DFT results

According to PBEsol, NaLiMn3O6 in C2, monoclinic (under uniaxial strain of +3% in the [100] direction) has a volume of 10.7 Å³/atom.

According to GLLB-SC, Mg3Cd3SeTe5 in P3m1, trigonal ((10-10) biaxial strain, ε = +3.6%) has a calculated smallest direct gap of 1.137 eV.

According to PBE+D3(BJ), InBAs2 in P-4m2, tetragonal has a volume of 20.4 Å³/atom.

According to LDA, L12 Ni3Ge in Pm-3m, cubic has a mean Fermi velocity of 1.663 10⁵ m/s.